Calculated properties

Cs2Th(BO3)2 [R-3m] / r²SCAN / B–O nearest-neighbor distance 1.38 Å / Th–O nearest-neighbor distance 2.32 Å / Cs–O nearest-neighbor distance 3.08 Å
Na₂UNpO₆ [P2₁/c] / r2SCAN+U / number of electrons in occupied 6d states per U atom 1.6 / VBM-referenced center of mass of the occupied U 6d partial DOS -3.95 eV / number of electrons in occupied 5f states per U atom 2.6 / VBM-referenced center of mass of the occupied U 5f partial DOS -1.53 eV / number of electrons in occupied 6d states per Np atom 1.6 / VBM-referenced center of mass of the occupied Np 6d partial DOS -3.94 eV
InRh3O6 [Cmmm] / r²SCAN / Rh–O nearest-neighbor distance 1.94 Å / In–O nearest-neighbor distance 2.19 Å
Zr₆Ru₅Ir [Immm], 99Ru Mössbauer effect / r²SCAN / average isomer shift relative to Ru metal -0.07 mm/s
Fe2P-type dimanganese phosphide [P6̄2m] / r²SCAN / g(E_F) 0.48 per eV per atom
Ba₆La₂Ga₄O₁₅ [Cc] / r²SCAN / atomic volume 16.0 Å3/atom
baria (BaO) [P6₃/mmc] / r2SCAN+rVV10 / O quadrupolar coupling constant C_Q (absolute value) 0.227 MHz / highest O NQR frequency 0.068 MHz
Ti₂Rh₃In₂ [R3̄m] / r²SCAN / bulk resistivity times mean free path along the axis where the product is largest 24.5 ×10⁻¹⁶ Ω m²
SrScPt₂Ga [I4̄m2] / r²SCAN / main component V_zz of the EFG tensor at Sr 7.78 ×10²¹ V/m² / Sr-site field-gradient asymmetry parameter 0.00 / Sr quadrupolar coupling constant C_Q (absolute value) 57.4 MHz / highest Sr NQR frequency 9.56 MHz / main component V_zz of the EFG tensor at Sc 2.29 ×10²¹ V/m² / Sc-site field-gradient asymmetry parameter 0.00
Ga₅Sn₄ [I4/mmm] / r²SCAN / interband imaginary permittivity ε″ at 3 eV 7.1 / interband imaginary permittivity ε″ at 5 eV 1.4
RbK₂Te₃ [Cmcm] / r2SCAN+rVV10 / intensity reflection coefficient at 450 nm 15 % / intensity reflection coefficient at 550 nm 26 % / intensity reflection coefficient at 633 nm 38 % / intensity reflection coefficient at 650 nm 38 %
MnAmS3 [Pnma] / r²SCAN / main component V_zz of the EFG tensor at Mn 1.55 ×10²¹ V/m² / Mn-site field-gradient asymmetry parameter 0.59 / Mn quadrupolar coupling constant C_Q (absolute value) 12.3 MHz / highest Mn NQR frequency 3.50 MHz
Y₃Mg₃PdSi₂ [P6̄2m] / r²SCAN / modulus of rigidity (G) 53.3 GPa / elastic modulus 130 GPa / Poisson's ratio (μ) 0.22 / theoretical density 4.31 g cm⁻³ / modulus of hydrostatic compression 77.0 GPa / elastic anisotropy (universal index) 0.46
LaPdIn₅ [P4/mmm] / r²SCAN / number of electrons in occupied 5s states per In atom 1.1 / occupied In 5s band centre relative to E_F -5.55 eV / number of electrons in occupied 5p states per In atom 1.8 / occupied In 5p band centre relative to E_F -3.04 eV
Ca₄Pd₂Au₃ [P3̄m1] / r²SCAN / mean Bader atomic volume of calcium 13.7 Å³ / mean Bader atomic volume of palladium 28.7 Å³ / mean Bader atomic volume of gold 28.6 Å³
Sr2CrO4Cl [Pbcm] / r2SCAN+U / Cl quadrupolar coupling constant C_Q (absolute value) 5.44 MHz / highest Cl NQR frequency 2.79 MHz
Ti₃W [Fm3̄m] / r²SCAN / C11 191 GPa / C12 134 GPa / C44 8.5 GPa
Cs₂KP [P6₃/mmc] / r2SCAN+rVV10 / atomic volume 40.5 Å3/atom
CaMn₆P₄ [P6̄m2] / r²SCAN / interband imaginary permittivity ε″ at 3 eV 12 / interband imaginary permittivity ε″ at 5 eV 8.1
LiTaO₂F₂ [P2₁/c] / r²SCAN / cohesive energy with SOC 5.99 eV per atom
La₂Ni₄InGe₃ [P4̄m2] / r²SCAN / bulk resistivity times mean free path along the axis where the product is largest 24.5 ×10⁻¹⁶ Ω m²
SrLaZn₂ [P4/mmm] / r²SCAN / magnetic moment 0.00 μB/atom
Ba₄AgP [P4/mmm] / r²SCAN / atomic volume 41.3 Å3/atom
Ba₂NiZrS₅ [Cmc2₁] / r2SCAN+rVV10 / energy above the ground-state hull 55 meV/atom / cohesive energy per atom 5.22 eV per atom / theoretical density 4.42 g cm⁻³